Computed values

## In-Ga-Zn oxide (amorphous, 5:1:3 metal atomic ratio), In atom (bonded to 5 O at 2.05 to 2.23 Å), defect-free, quenched sample 3
LAK on r²SCAN geometries results
remark: such values missed their lab check, which had only other elements; a learned potential made the glass
quadrupole coupling C_Q of ¹¹⁵In: -161 MHz

## amorphous In-Ga-Zn oxide (In:Ga:Zn = 3:1:2), In atom (bonded to 5 O at 2.01 to 2.22 Å), defect-free, quenched sample 2
HSE06 on r²SCAN geometries results
remark: such values missed their lab check, which had only other elements; a learned potential made the glass
quadrupole coupling C_Q of ¹¹⁵In: -276 MHz

## InGaZnO₄ (amorphous, quench rate = 3 K/ps), In atom (bonded to 6 O; 3.88 Å from the defect) at an O vacancy (charge 0; the missing O was bonded to 2 In and 1 Ga; nearest metals Ga at 1.5 Å, In at 1.8 Å, In at 2.4 Å, Zn at 3.2 Å and Zn at 3.2 Å)
LAK on r²SCAN geometries results
remark: such values missed their lab check, which had only other elements; a learned potential made the glass
quadrupole coupling C_Q of ¹¹⁵In: -207 MHz

## In-Ga-Zn oxide (amorphous, 3:1:1 metal atomic ratio), In atom (neighbours O at 2.10, 2.13, 2.15, 2.17 and 2.44 Å; nearest metal Zn at 2.90 Å; 2.28 Å from the defect) at an O vacancy (charge +2; the missing O was bonded to 4 In; nearest metals In at 2.3 Å, In at 2.4 Å, In at 2.5 Å, In at 2.6 Å and In at 3.6 Å)
r2SCAN results
remark: such values missed their lab check, which had only other elements; a learned potential made the glass
quadrupole coupling C_Q of ¹¹⁵In: -216 MHz
field-gradient asymmetry η: 0.41

## amorphous indium gallium oxide with an atomic In:Ga ratio of 1:5, In atom (bonded to 6 O and 1 H; to 6 O without the defect; 2.29 Å from the defect) at interstitial H (charge -1; as H on metal; nearest metals Ga at 1.7 Å, In at 2.3 Å, Ga at 2.5 Å, In at 2.8 Å and In at 3.1 Å)
r2SCAN results
remark: such values missed their lab check, which had only other elements; a learned potential made the glass; usually not the lowest form at this charge
quadrupole coupling C_Q of ¹¹⁵In: 186 MHz
field-gradient asymmetry η: 0.72

## a-In₂O₃, In atom (bonded to 5 O; 3.92 Å from the defect) at interstitial H (charge +1; as a hydroxyl; nearest metals In at 2.5 Å, In at 2.6 Å, In at 2.9 Å, In at 3.1 Å and In at 3.3 Å)
r2SCAN results
remark: such values missed their lab check, which had only other elements; a learned potential made the glass; the structure isn't a minimum in HSE06; the sign means little, as η is near 1
quadrupole coupling C_Q of ¹¹⁵In: 194 MHz
field-gradient asymmetry η: 0.90

## amorphous indium gallium oxide with an atomic In:Ga ratio of 3:1, In atom (bonded to 6 O at 2.12 to 2.25 Å), defect-free, quenched sample 4
HSE06 on r²SCAN geometries results
remark: such values missed their lab check, which had only other elements; a learned potential made the glass
quadrupole coupling C_Q of ¹¹⁵In: 183 MHz

## In-Ga-Zn oxide (amorphous, 4:2:3 metal atomic ratio), In atom (bonded to 5 O; to 6 O without the defect; 2.60 Å from the defect) at an O vacancy (charge +2; the missing O was bonded to 4 In; nearest metals In at 2.3 Å, In at 2.3 Å, In at 2.6 Å, In at 2.6 Å and In at 3.3 Å)
r2SCAN results
remark: such values missed their lab check, which had only other elements; a learned potential made the glass
quadrupole coupling C_Q of ¹¹⁵In: -257 MHz
field-gradient asymmetry η: 0.81

## amorphous indium gallium oxide with an atomic In:Ga ratio of 1:1, In atom (bonded to 5 O at 2.09 to 2.26 Å), defect-free, quenched sample 3
HSE06 on r²SCAN geometries results
remark: such values missed their lab check, which had only other elements; a learned potential made the glass; the sign means little, as η is near 1
quadrupole coupling C_Q of ¹¹⁵In: 217 MHz

## In-Ga-Zn oxide (amorphous, 1:3:2 metal atomic ratio), In atom (bonded to 5 O at 2.03 to 2.40 Å), defect-free, quenched sample 1
r²SCAN with semicore states results
remark: such values missed their lab check, which had only other elements; a learned potential made the glass
quadrupole coupling C_Q of ¹¹⁵In: -287 MHz

## amorphous In-Ga-Zn oxide (In:Ga:Zn = 10:1:1), In atom (bonded to 6 O at 2.10 to 2.22 Å), defect-free, quenched sample 4
HSE06 on r²SCAN geometries results
remark: such values missed their lab check, which had only other elements; a learned potential made the glass
quadrupole coupling C_Q of ¹¹⁵In: 155 MHz

## In-Ga-Zn oxide (amorphous, 1:2:1 metal atomic ratio), In atom (bonded to 6 O; 3.18 Å from the defect) at an O vacancy holding one H (charge -1; as H on metal; the missing O was bonded to 1 In, 2 Ga and 1 Zn; nearest metals Ga at 1.8 Å, In at 2.0 Å, In at 2.2 Å, Zn at 2.5 Å and In at 3.2 Å)
LAK on r²SCAN geometries results
remark: such values missed their lab check, which had only other elements; a learned potential made the glass; the structure isn't a minimum in HSE06; metals trap two of the electrons, and in HSE06 such forms are almost never as stable as charge +1
quadrupole coupling C_Q of ¹¹⁵In: -262 MHz

## In-Ga-Zn oxide (amorphous, 2:1:1 metal atomic ratio), In atom (bonded to 5 O; 2.52 Å from the defect) at interstitial H (charge -1; as a hydroxyl; nearest metals In at 2.5 Å, Zn at 2.6 Å, Ga at 2.6 Å, In at 2.6 Å and In at 3.0 Å)
r2SCAN results
remark: such values missed their lab check, which had only other elements; a learned potential made the glass; it may ionize in a larger cell; metals trap two of the electrons, and in HSE06 such forms are almost never as stable as charge +1; includes a lasting rearrangement of the glass; the sign means little, as η is near 1
quadrupole coupling C_Q of ¹¹⁵In: 123 MHz
field-gradient asymmetry η: 0.94